Relaxed structures from a DFT study of one Se atom on free-standing monolayer h-BN with a four-atom hole (one N and its three neighbours) whose 6 rim atoms each carry one H

They can include metastable forms, forms that only their symmetry keeps from distorting, and reference structures, such as a clean host or a free molecule. Many lattices were held, and may come from another functional. Learned potentials proposed many of the starting structures, and made any amorphous part.

A sheet (33 B, 6 H, 35 N and 1 Se atoms), relaxed in r2SCAN+rVV10:
75
Lattice="14.9898 0 0 -7.4949 12.9816 0 0 0 14" pbc="T T F"
H 13.727 1.246 5.713
N -1.27 2.255 5.737
H 1.289 1.27 5.954
B -0.068 2.947 6.026
B 12.477 2.895 6.068
N -2.508 4.341 6.114
N -0.008 4.367 6.057
B -1.265 5.073 6.078
N -1.251 6.506 6.12
N 7.509 0.006 6.242
B 1.246 5.065 6.2
B 11.239 5.056 6.246
N 1.254 6.499 6.214
B -2.5 7.217 6.192
B 0.002 7.221 6.162
N -2.491 8.653 6.189
N 0.009 8.659 6.177
B -1.241 9.377 6.168
N -1.23 10.819 6.172
B -2.475 11.535 6.223
B 0.015 11.543 6.222
N 5.016 0.002 6.251
B 6.26 0.725 6.265
B 8.756 0.725 6.336
N 1.191 2.216 6.331
N 6.249 2.168 6.349
B 10.008 2.883 6.345
N 2.497 4.337 6.317
N 9.995 4.329 6.319
N -3.748 6.496 6.276
B 2.502 7.217 6.328
B -3.738 9.363 6.28
B 1.256 9.38 6.274
N -3.709 10.797 6.266
N 1.258 10.821 6.29
N 9.997 0.002 6.45
N 3.739 2.161 6.434
N 8.754 2.168 6.364
N 11.266 2.155 6.353
B 2.521 2.916 6.398
B 4.999 2.887 6.401
B 7.502 2.889 6.377
N 4.996 4.329 6.427
N 7.497 4.331 6.429
B 3.753 5.058 6.387
B 8.746 5.054 6.406
N 3.749 6.495 6.401
B 9.995 7.213 6.401
N -4.991 8.65 6.427
N 2.5 8.655 6.369
H 7.972 11.322 6.435
B 3.773 0.704 6.451
B 6.25 5.053 6.468
N 8.743 6.498 6.472
B 4.997 7.215 6.527
N -6.166 10.791 6.494
B -4.938 11.504 6.459
B 2.496 11.54 6.46
B 11.24 0.724 6.625
N 6.247 6.494 6.551
B 7.495 7.224 6.593
B 3.738 9.372 6.562
B 8.749 9.371 6.566
N 3.723 10.81 6.644
N -4.906 12.914 6.642
N 4.986 8.649 6.651
N 7.491 8.668 6.747
B 6.218 9.359 6.925
B 4.917 11.516 7.046
N 4.887 12.953 7.075
H 1.886 0.295 7.296
N 6.088 10.735 7.335
H 13.192 0.469 7.43
H 6.868 11.193 7.782
Se 0.751 1.941 8.287

A sheet (33 B, 6 H, 35 N and 1 Se atoms), relaxed in r2SCAN+rVV10:
75
Lattice="14.9898 0 0 -7.4949 12.9816 0 0 0 14" pbc="T T F"
H 1.243 1.524 5.185
N 1.251 2.348 5.767
H 13.697 1.293 5.851
N -1.268 2.273 6.088
B -0.014 2.966 6.095
B 2.505 2.927 6.2
N 3.741 2.163 6.352
H 1.684 0.467 6.491
B 4.998 2.886 6.532
B 12.494 2.889 6.52
N 2.503 4.339 6.491
N 0 4.353 6.481
H 7.93 11.256 6.459
B 3.78 0.755 6.631
N 6.246 2.162 6.645
N 5 4.325 6.616
B 3.75 5.05 6.644
B -1.249 5.053 6.65
B 1.252 5.061 6.565
N -6.188 10.762 6.561
N 4.997 0.004 6.698
B 6.254 0.721 6.694
B 7.502 2.88 6.729
N -2.495 4.327 6.669
N 1.25 6.491 6.741
B 8.751 0.715 6.817
N 11.273 2.143 6.778
N 8.753 2.157 6.787
B 10.013 2.87 6.783
N 7.498 4.321 6.758
N 10 4.316 6.783
B 6.249 5.044 6.756
B 8.749 5.04 6.811
B 11.248 5.04 6.789
N -1.248 6.488 6.784
N 3.747 6.484 6.797
B -2.496 7.203 6.846
B 0 7.21 6.799
B 2.498 7.207 6.824
B -3.743 9.359 6.85
B 8.74 9.354 6.838
N -3.734 10.803 6.809
N -1.251 10.818 6.835
B -4.988 11.479 6.756
B -2.495 11.538 6.797
B 0 11.537 6.834
N -4.985 12.966 6.825
N 0.003 12.979 6.77
N 6.246 6.483 6.888
N 8.743 6.484 6.879
N 11.246 6.48 6.865
B 4.994 7.203 6.909
B 7.493 7.21 6.944
B 9.996 7.199 6.893
N -2.496 8.645 6.862
N 2.492 8.644 6.924
N 9.996 8.64 6.883
N -0.003 8.651 6.861
B -1.25 9.372 6.858
B 1.246 9.37 6.899
N 1.243 10.813 6.902
N 2.499 12.975 6.937
B 11.247 0.713 7.037
N 7.489 8.659 7.044
B 3.736 9.361 7.047
B 2.491 11.532 6.989
N 4.987 8.637 7.062
N 3.724 10.8 7.123
B 6.228 9.354 7.254
B 4.947 11.51 7.416
N 4.919 12.944 7.413
N 6.14 10.741 7.628
H 13.254 0.465 7.664
H 6.953 11.206 8.01
Se 2.209 0.191 8.815

A sheet (33 B, 6 H, 35 N and 1 Se atoms), relaxed in r2SCAN+rVV10:
75
Lattice="14.9898 0 0 -7.4949 12.9816 0 0 0 14" pbc="T T F"
H 1.263 1.261 5.547
N 1.26 2.261 5.671
B 2.525 2.888 5.98
B 0.078 2.92 6.099
N 2.523 4.328 6.097
B 1.275 5.053 6.128
H 13.743 1.206 6.23
N 3.749 2.143 6.205
N 0.017 4.342 6.151
N 1.265 6.485 6.21
B 5.007 2.865 6.289
N 5.017 4.31 6.315
B 3.77 5.036 6.254
N 3.766 6.474 6.348
B 0.012 7.195 6.293
B 2.516 7.195 6.309
N 0.008 8.633 6.323
B 3.764 0.709 6.44
B 6.261 0.701 6.351
N 6.261 2.146 6.371
B -1.229 5.035 6.359
N -1.238 6.47 6.368
N 2.506 8.629 6.399
B -1.241 9.353 6.389
B 1.258 9.352 6.365
N -1.234 10.795 6.377
N 1.257 10.793 6.402
B -2.478 11.518 6.442
B 0.012 11.517 6.371
N -2.481 12.962 6.367
N 0.017 12.961 6.375
B 8.758 0.695 6.504
N -1.153 2.175 6.534
B 7.513 2.862 6.481
N -2.473 4.299 6.531
N 7.513 4.304 6.536
B 6.262 5.027 6.483
B -2.485 7.189 6.488
N -2.487 8.628 6.479
N 8.767 2.139 6.556
N 10.017 4.296 6.639
B 8.76 5.025 6.625
B 11.261 5.025 6.603
N -3.731 6.464 6.598
N 6.259 6.466 6.612
B 5.007 7.185 6.55
B -3.733 9.349 6.594
B 3.741 9.333 6.627
N -3.712 10.788 6.573
B 2.495 11.504 6.589
N 2.5 12.95 6.635
B 10.019 2.852 6.656
B 12.5 2.876 6.66
N 8.756 6.468 6.7
B 10.008 7.188 6.69
N -4.983 8.628 6.733
N 4.99 8.613 6.726
H 7.965 11.297 6.742
B -4.945 11.514 6.729
N 11.284 2.121 6.776
B 7.502 7.194 6.758
N -6.165 10.78 6.817
N 3.718 10.765 6.757
N -4.91 12.944 6.764
B 11.224 0.664 6.934
B 8.754 9.352 6.85
N 7.492 8.633 6.953
H 1.775 0.454 7.123
B 6.207 9.308 7.091
B 4.887 11.441 7.25
N 4.847 12.866 7.365
N 6.052 10.661 7.556
H 13.088 0.345 7.898
H 6.808 11.108 8.051
Se -0.51 2.021 8.453

A sheet (33 B, 6 H, 35 N and 1 Se atoms), relaxed in r2SCAN+rVV10:
75
Lattice="14.9898 0 0 -7.4949 12.9816 0 0 0 14" pbc="T T F"
H -1.497 2.802 5.373
Se 13.907 0.506 5.516
H 1.187 1.442 6.013
N -1.297 2.351 6.273
N 1.262 2.335 6.498
B 0.043 3.003 6.662
B 2.524 2.904 6.936
N 3.747 2.143 7.097
B 12.455 2.873 7.063
N 0.004 4.346 7.126
H 7.961 11.255 7.06
B 3.754 0.69 7.211
N 2.511 4.321 7.225
N 12.493 4.301 7.238
H 1.663 0.386 7.315
B 5.002 2.857 7.28
B -1.25 5.044 7.268
B 1.269 5.048 7.281
N -6.187 10.748 7.303
B -4.965 11.482 7.323
N -4.939 12.904 7.272
N -2.483 12.953 7.305
B 6.26 0.69 7.36
N 6.257 2.136 7.36
N 11.308 2.108 7.422
N 5.006 4.3 7.392
B 3.761 5.028 7.408
B 11.244 5.022 7.438
N -1.246 6.463 7.449
N -3.718 10.771 7.423
B -2.483 11.509 7.406
B 8.764 0.683 7.516
N 8.771 2.13 7.491
B 10.026 2.842 7.471
B 7.511 2.852 7.45
N 7.506 4.295 7.503
N 10.01 4.288 7.47
B 6.254 5.02 7.521
B 8.752 5.017 7.533
N 1.256 6.468 7.481
N 11.249 6.456 7.535
B -2.495 7.184 7.512
B 0.007 7.187 7.504
N -2.489 8.618 7.53
B -3.739 9.338 7.511
B -1.243 9.347 7.53
N -1.237 10.787 7.488
B 0.011 11.509 7.519
N 0.015 12.952 7.454
N 3.753 6.46 7.576
N 8.748 6.46 7.606
B 2.506 7.185 7.59
B 9.997 7.182 7.595
N 0.004 8.622 7.57
N 10 8.619 7.59
B 1.253 9.345 7.639
B 8.742 9.346 7.566
N 1.251 10.786 7.634
N 6.252 6.458 7.659
B 5 7.181 7.695
B 7.497 7.193 7.69
N 2.497 8.618 7.699
B 2.497 11.505 7.745
N 2.51 12.949 7.657
B 11.267 0.67 7.76
N 7.492 8.64 7.785
B 3.74 9.338 7.841
N 4.989 8.612 7.857
N 3.721 10.775 7.933
B 6.232 9.339 8.01
B 4.94 11.494 8.218
H 13.277 0.418 8.306
N 4.887 12.932 8.285
N 6.139 10.725 8.376
H 6.987 11.208 8.627

A sheet (33 B, 6 H, 35 N and 1 Se atoms), relaxed in r2SCAN+rVV10:
75
Lattice="14.9898 0 0 -7.4949 12.9816 0 0 0 14" pbc="T T F"
Se 5.989 11.518 5.548
H 1.956 0.34 5.95
H 8.139 11.157 6.104
N -4.774 12.891 6.448
N -6.081 10.744 6.639
B -4.868 11.492 6.754
B 3.814 0.72 6.915
H 13.697 1.312 6.878
N 3.756 2.171 7.053
B 8.791 9.387 7.073
N -1.272 2.259 7.237
N 1.229 2.253 7.186
B 2.502 2.905 7.155
N 7.5 8.71 7.232
N -3.698 10.818 7.25
N 5.024 0.015 7.283
H 1.211 1.249 7.258
B -0.016 2.942 7.274
B 4.997 2.899 7.251
N 4.999 4.349 7.31
N 2.503 4.352 7.275
B 3.749 5.073 7.32
B 6.238 9.386 7.348
N 6.249 2.187 7.399
N -0.003 4.373 7.434
B 1.254 5.074 7.414
B 6.247 5.074 7.385
N 3.75 6.518 7.414
N 6.249 6.526 7.371
B 4.996 7.239 7.409
B 7.499 7.251 7.353
N -4.981 8.671 7.374
B -3.727 9.389 7.419
B -2.47 11.554 7.381
B 6.253 0.743 7.46
B 7.493 2.909 7.527
N 7.494 4.354 7.474
B 8.743 5.075 7.528
N 1.255 6.514 7.531
N 8.742 6.523 7.453
B 2.5 7.234 7.522
B 9.998 7.237 7.505
N 4.997 8.69 7.479
N 6.177 10.895 7.47
B 12.482 2.906 7.564
N 9.989 4.35 7.638
N -2.502 4.352 7.64
B -1.253 5.076 7.565
N -3.75 6.515 7.633
N -1.249 6.515 7.631
B -2.498 7.234 7.637
B 0.003 7.231 7.62
N -2.492 8.673 7.606
N 2.499 8.674 7.642
B -1.245 9.395 7.644
N -1.243 10.837 7.609
N 7.489 0.024 7.663
N 8.737 2.19 7.695
B 9.994 2.904 7.719
B 11.24 5.072 7.657
N 0.003 8.672 7.686
B 1.246 9.394 7.717
B 3.738 9.399 7.651
B -0.006 11.563 7.701
B 8.732 0.747 7.757
N 11.248 2.175 7.8
N 1.235 10.835 7.799
H 7.064 11.297 7.773
N 9.969 0.021 7.912
N 3.715 10.825 7.857
B 2.47 11.559 7.881
B 4.917 11.588 7.906
B 11.216 0.742 8.025
N 4.897 12.942 8.33
H 13.258 0.464 8.452
